Simulation summary

r2SCAN shifted to the HSE06 gap run on TlAc(PO4)2 (R-3, #148) finished: RI (long-wavelength limit) = 1.85, high-frequency dielectric constant ε∞ = 3.42, RI at 589 nm = 1.88, optical birefringence (λ → ∞) = 0.009, optical birefringence at 589 nm = 0.013, Abbe number = 41
r2SCAN shifted to the HSE06 gap run on tremolite (Ca2Mg5Si8O22(OH)2) finished: RI (long-wavelength limit) = 1.60, high-frequency dielectric constant ε∞ = 2.56, RI at 589 nm = 1.61, optical birefringence (λ → ∞) = 0.016, optical birefringence at 589 nm = 0.017, Abbe number = 80 [observed: refractive index 1.622 (tremolite, single crystal, at 589 nm, mean of principal indices), size of the birefringence 0.028 (tremolite, single crystal, at 589 nm, maximum birefringence)]
r2SCAN shifted to the HSE06 gap run on Ag2TiF6 (P-31m) finished: RI (long-wavelength limit) = 1.70, high-frequency dielectric constant ε∞ = 2.88, RI at 589 nm = 1.73, optical birefringence (λ → ∞) = 0.007, optical birefringence at 589 nm = 0.005, Abbe number = 28
r2SCAN+rVV10 shifted to the HSE06 gap run on KAg2PSe4 (I-42m, #121) finished: RI (long-wavelength limit) = 2.54, high-frequency dielectric constant ε∞ = 6.48, RI at 589 nm = 2.81, optical birefringence (λ → ∞) = 0.224, optical birefringence at 589 nm = 0.272, photon energy at which the direct absorption coefficient reaches 1 μm⁻¹ = 2.48 eV
r2SCAN+rVV10 shifted to the HSE06 gap run on RbAg3Br4 (I-42m, #121) finished: RI (long-wavelength limit) = 2.00, high-frequency dielectric constant ε∞ = 4.01, RI at 589 nm = 2.09, optical birefringence (λ → ∞) = 0.189, optical birefringence at 589 nm = 0.225, photon energy at which the direct absorption coefficient reaches 1 μm⁻¹ = 2.86 eV
r2SCAN+rVV10 shifted to the HSE06 gap run on BiIn2S4 (P4/nnc, #126) finished: RI (long-wavelength limit) = 2.62, high-frequency dielectric constant ε∞ = 6.87, RI at 589 nm = 2.86, optical birefringence (λ → ∞) = 0.013, optical birefringence at 589 nm = 0.048, Abbe number = 7.9
r2SCAN shifted to the HSE06 gap run on Al2Sn(BO3)2F2 (I41/amd) finished: RI (long-wavelength limit) = 1.60, high-frequency dielectric constant ε∞ = 2.55, RI at 589 nm = 1.62, optical birefringence (λ → ∞) = 0.009, optical birefringence at 589 nm = 0.011, Abbe number = 38
r2SCAN+U+rVV10 shifted to the HSE06 gap run on MnInBrCl2 (P21/m) finished: RI (long-wavelength limit) = 2.02, high-frequency dielectric constant ε∞ = 4.06, RI at 589 nm = 2.10, optical birefringence (λ → ∞) = 0.075, optical birefringence at 589 nm = 0.093, Abbe number = 16